DFT results

| crystal | symmetry | functional | remark | net moment [μB/atom] |
|---|---|---|---|---|
| 3R-MoSe2 | R3m | r²SCAN+rVV10 | - | 0.00 |
| TiC2O6 | P-3 | r²SCAN+rVV10 | - | 0.00 |
| Ru5MnTi6 | Immm | r2SCAN meta-GGA | - | 0.00 |
| orthorhombic TiY2O5 | Pnma | DFT (PBEsol) | - | 0.00 |
| Mg2InSbN4 | Pmn21 | r²SCAN+rVV10 | - | 0.00 |
| Co2Fe5 | R-3m | OFR2 | - | 2.34 |
| Ga2Nd2Te | R-3m | r2SCAN meta-GGA | 4f moments left out | 0.00 |
| PbAu5 | F-43m | r²SCAN+rVV10 | - | 0.00 |
| InAu5Pr3 | Amm2 | r2SCAN meta-GGA | 4f moments left out | 0.00 |
| La8Sc7GaO24 | P-1 | HSE06 hybrid DFT | - | 0.00 |
| Ti2Sc2Mg2O9 | P-3c1 | r²SCAN+U+rVV10 | - | 0.00 |
| La2NBr2F | Ibam | HSE06 hybrid DFT | - | 0.00 |
| Sr16GeSi7O32 | P1 | r²SCAN0 | - | 0.00 |
| Pd7Ga3 | C2/m | r2SCAN meta-GGA | - | 0.00 |
| Bi4Sm5Te | I4/m | r²SCAN+rVV10 | 4f moments left out | 0.00 |
| AlLa2Te | Cmcm | r2SCAN meta-GGA | the magnetic order is undecided | 0.06 |
| WMgF6 | R-3 | r²SCAN+U | the magnetic order is undecided | 0.25 |
| MnCa2F6 | P42/mnm | r²SCAN+U+rVV10 | the magnetic order is undecided | 0.56 |
| Ti3RuPd4 | P4/mmm | r2SCAN meta-GGA | - | 0.00 |
| Rh48W23Ti | Pm | r2SCAN meta-GGA | - | 0.00 |
| GaAg5 | P-62m | r²SCAN+rVV10 | - | 0.00 |
| Li3ScB2O6 | P21/c | SCAN | - | 0.00 |
| BaBr2O6 | C2/c | HSE06 hybrid DFT | - | 0.00 |
| Nb3Tc2 | P4/mmm | r2SCAN meta-GGA | - | 0.00 |